Simulation summary

Crystal	Space group	Method	Largest atomic moment [μB]	Magnetisation [T]	Lead of parallel spins over the best other order [meV per magnetic atom]
monoclinic Cu12Fe17OsO40	C2/m, monoclinic	DFT (r2SCAN)	3.77	0.06	-204